Calculated properties

Formula; Symmetry; Case; Method; Remark; Hole conductivity effective mass (directional harmonic mean) [m0]
Na₂LiCu₃C₆; R32; at the lattice parameters of Na₂LiAu₃C₆; DFT-PBEsol; doubtful; 1.787